reaction Ru(EtCp)* → Ru(cyclo[C(CHCH3)CHCHCHCH])* + H* on Ru(0001) | harmonic transition-state theory on optB88-vdW//rev-vdW-DF2 (remark: the same calculation in rev-vdW-DF2 missed its lab check on barriers) | lg(k_fwd/s⁻¹) at 200 °C: 5.0 | lg(k_fwd/s⁻¹) at 300 °C: 6.3 | lg(k_fwd/s⁻¹) at 400 °C: 7.2 | base-10 logarithm of the per-site reverse rate constant in s⁻¹ at 300 °C and unit coverages: 6.8
MoO₂F* → MoOF* + O* on Mo(110) | harmonic transition-state theory on RPBE//rev-vdW-DF2 | lg(k_fwd/s⁻¹) at 200 °C: 10.5 | lg(k_fwd/s⁻¹) at 300 °C: 10.9 | lg(k_fwd/s⁻¹) at 400 °C: 11.1 | base-10 logarithm of the per-site reverse rate constant in s⁻¹ at 300 °C and unit coverages: 6.9